First-principles data

Compound  Functional  Result
Fm-3m NaI(100) on P63mc GaN(10-10)  r2SCAN+rVV10  work of interfacial separation 0.438 J m-2; minimum interfacial distance 2.41 Å; potential step due to the interface dipole -0.421 eV
P63/mmc Ti(0001) on Pc Ag2ZnSiS4(010)  r2SCAN+rVV10  minimum interfacial distance 2.44 Å; potential step due to the interface dipole 0.259 eV